Calculated properties

formula & symmetry & case & functional & remark & result & experiment \\
\hline
Ti2N2S & Cmc21 & +1% uniaxial strain along [001] & GGA-PBEsol & - & V/N 17.8 Å^3/atom & - \\
TiCl$_2$ & Fmm2 & +1% biaxial (010) strain at constant perpendicular cell length & rVV10 & - & hole eff. mass (directional harmonic avg.) 1.411 mₑ; E(ε) − E(0) 1.953 meV/atom; average in-plane stress (tensile positive) 1.550 GPa & - \\
PbNi$_6$Ti & P4/mmm & - & GGA-PBEsol & - & D(E) averaged from about 0.2 eV below to about 0.2 eV above E$_F$ 0.431 states/eV per atom; Voigt–Reuss–Hill shear modulus 85.20 GPa; isotropic Young's modulus in the Voigt–Reuss–Hill (VRH) scheme 222.2 GPa; c$_{11}$ 276.6 GPa; c$_{12}$ 148.6 GPa; c$_{13}$ 146.8 GPa & - \\
W$_2$MoTa$_3$C$_3$ & P3m1 & - & r²SCAN & - & formation energy -0.41 eV per atom & - \\
CdPt$_4$U & F-43m & - & PET-OMat-S (machine-learned potential) & not the ground state; without LO-TO splitting & highest Γ-point phonon frequency 242 1/cm & - \\
NbTiS & P4/nmm & - & rev-vdW-DF2 & - & formation energy -1.01 eV per atom & - \\
Co$_2$Ti$_5$ & C2/c & - & r²SCAN & - & formation energy -0.15 eV per atom & - \\
corundum-type In$_2$O$_3$ & - & sheared by +4.5% between the [1-100] and [11-20] axes & r²SCAN+D4 & - & CBM effective mass 0.19 mₑ & unstrained In2O3 (Ia-3): electron mass = 0.3 m_e (crystalline) \\
KNaBi2Ti4O12 & Amm2 & - & HSE & - & theoretical direct gap E$_g$,dir 4.094 eV & - \\
MnFe4PdNi2 & Pmmm & - & GGA-PBEsol & - & theoretical band gap E$_g$ 0.00 eV & - \\
RhCs$_3$F$_6$ & Fm-3m & - & HSE & - & theoretical direct gap E$_g$,dir 4.771 eV; total energy with respect to the C2/m structure 6.52 meV/atom & - \\
Pd$_4$La$_2$Si$_4$ON & P4/mmm & - & GGA-PBEsol & - & D(E) averaged from about 0.4 eV below to about 0.4 eV above E$_F$ 0.405 states/eV per atom & - \\
ScN & P4$_2$/mnm & - & r²SCAN & - & CBM effective mass 0.54 mₑ & - \\
AlNaSSe & R3m & - & SevenNet-0 (machine-learned potential) & - & V/N 19.9 Å^3/atom & - \\
PbCu$_2$Se$_2$Te & Imm2 & - & HSE & - & D(E) averaged from about 0.2 eV below to about 0.2 eV above E$_F$ 0.281 states/eV per atom & - \\
FeZnRbCsH$_6$ & P3m1 & - & r²SCAN & doubtful & CBM effective mass 1.68 mₑ & - \\
NbPtGa & P-62m & - & r²SCAN & - & theoretical density 12.34 g cm⁻³; mean nearest-neighbor separation 2.674 Å; unit cell dimension a 7.439 Å; c-axis lattice parameter 3.013 Å; ⟨d⟩ from the Ga site to its 12 NNs 2.850 Å & - \\
Al$_4$Ni$_2$PtIr & R-3m & - & GGA-PBEsol & - & D(E) averaged from about 0.2 eV below to about 0.2 eV above E$_F$ 0.407 states/eV per atom; Voigt–Reuss–Hill shear modulus 57.54 GPa; isotropic Young's modulus in the Voigt–Reuss–Hill (VRH) scheme 157.2 GPa; c$_{11}$ 316.2 GPa; c$_{12}$ 152.2 GPa; c$_{13}$ 121.4 GPa & - \\
NiCuO$_2$ & Pmmm & [010] axis strained by +1%, remaining dimensions unchanged & HSE & - & D(E) averaged from about 0.4 eV below to about 0.4 eV above E$_F$ 0.198 states/eV per atom & - \\
La3Zn2Ga2 & C2/m & - & r²SCAN & - & V/N 25.2 Å^3/atom & - \\
Ta$_2$FeGaO$_8$ & Cm & - & r²SCAN & doubtful & CBM effective mass 3.74 mₑ & - \\
Al$_4$Cu$_3$IrTa$_4$ & Amm2 & at a pressure of 10 GPa & TASK & - & D(E) averaged from about 0.4 eV below to about 0.4 eV above E$_F$ 0.462 states/eV per atom & - \\
L10 CuAu & - & under uniaxial strain of +1.6% in the [110] direction & HSE & doubtful & average band velocity magnitude at E$_F$ 11.50 10⁵ m/s & - \\
Mn$_3$CrRe$_2$ & R-3m & - & GGA-PBEsol & - & formation energy -0.14 eV per atom & - \\
Ni$_2$RuV$_2$Si$_4$ & P3m1 & - & LDA & - & D(E) averaged from about 0.2 eV below to about 0.2 eV above E$_F$ 0.814 states/eV per atom; spin polarization P close to the Fermi level 6.95 %; maximum local spin moment 0.278 μ_B & - \\
AuSrO$_2$ & C2/m & under uniaxial strain of -1% in the [010] direction & HSE & doubtful: the k-points may have missed a band edge, or a crossing of bands & theoretical band gap E$_g$ 3.03 eV & - \\
AlLa$_3$Mg$_2$O$_8$ & Amm2 & - & r²SCAN & - & formation energy -3.12 eV per atom & - \\
CH$_4$N$_2$Se & P2$_1$2$_1$2 & - & HSE06+D3 & - & CBM effective mass 1.21 mₑ & - \\
Pb$_7$Se$_5$Te$_2$ & R3m & - & PET-OMAD-S (machine-learned potential) & - & formation energy -0.27 eV per atom & - \\
La$_2$MgGeO$_6$ & R-3 & biaxial ε$_∥$ = -3%, (0001) plane & WC & - & CBM effective mass 1.16 mₑ & - \\
AlGa$_4$As$_5$ & I-4 & biaxial ε$_∥$ = +1.5%, (001) plane & SCAN & - & theoretical band gap E$_g$ 0.89 eV & Al0.2Ga0.8As (alloy, F-43m): band gap = 1.76 eV (film, low temperature, -400 mV bias, photocurrent onset) \\
CF$_4$ & C2/c & at a pressure of 4 GPa & r²SCAN+D3(BJ) & - & maximum distance from F to its first-shell neighbors 1.321 Å; ΔV/V$_0$ -20.24 % & - \\